According to r2SCAN, the (100) surface of LiBa3RuNb4O15 (Pmc21) has a surface energy γ of 1.01 J/m2. According to r²SCAN+rVV10, the (10-10) surface of NiAs-type VTe (P63/mmc) has a surface energy γ of 1.03 J/m2. According to r2SCAN, Bi3PbPt4HfY3 (I222, orthorhombic) has a crystal density of 11.67 g/cm³, an energy relative to the most stable decomposition products of 14 meV/atom, a cohesive energy per atom of 5.33 eV atom⁻¹ and a density of states at the Fermi level of 0.00 per eV per atom. At the r2SCAN level, Cs2IF (R-3m, rhombohedral) shows a modulus of rigidity of 6 GPa and an E of 16 GPa. According to PBEsol, Au3MnZr12 (Fm-3, cubic) has a modulus of rigidity of 44 GPa and an E of 118 GPa. At the r²SCAN+rVV10 level, Mn3Te2Cl4 (Pnnm, orthorhombic) shows a ΔEf of -1.15 eV atom⁻¹. At the r2SCAN level, Fe4AlGeSi3 (P4mm) shows a V/N of 11.4 Å3/atom. At the r²SCAN+rVV10 level, NbTeF2 (P4/mmm, tetragonal) shows a crystal density of 5.05 g/cm³, an energy relative to the most stable decomposition products of 125 meV/atom, a cohesive energy per atom of 4.89 eV atom⁻¹ and a density of states at the Fermi level of 0.18 per eV per atom. In experiments on MgS (Fm-3m), the density is 2.7 g/cm³ and the cohesive energy is 739 kJ/mol (heats of formation). According to r2SCAN, MgS (I4/mcm, tetragonal) has a crystal density of 1.98 g/cm³, an energy relative to the most stable decomposition products of 110 meV/atom and a cohesive energy per atom of 3.90 eV atom⁻¹. According to r²SCAN+rVV10, Zn2Ni2CoP2S2 (R3m, rhombohedral) has a ΔEf of -0.57 eV atom⁻¹. According to r2SCAN, TlRuO4 (P2/c) has a magnetic moment per atom of 0.00 μ_B/atom. Experimentally, MgSe (NaCl type (B1), Fm-3m) has a formation enthalpy of -272 kJ/mol (298 K). According to r2SCAN, MgSe (Fm-3m, cubic) has a ΔEf of -1.33 eV atom⁻¹.